DFT results

[r2SCAN] BaCu₂As₂ (I4/mmm, No. 139) (remark: In frozen waves, with the same functional and other k-points, the mode nearest to the one at 37i cm⁻¹ lies at 26, so that frequency is doubtful): incompressibility = 60 GPa
[r2SCAN] hexagonal YGaO₃ (P6₃cm, No. 185) (remark: signs depend on the cell's orientation): clamped-ion electro-optic coefficient r33 = -0.20 pm/V, clamped-ion electro-optic coefficient r51 = 0.12 pm/V, clamped-ion electro-optic coefficient r13 = 0.12 pm/V